Computed values

We ran r2SCAN meta-GGA on Ge1 Li2 S4 Zn1 [No. 42] (remark: doubtful: the result may have an error that comes from the set-up or the analysis) and found that its mean electron effective mass is 0.35 electron masses.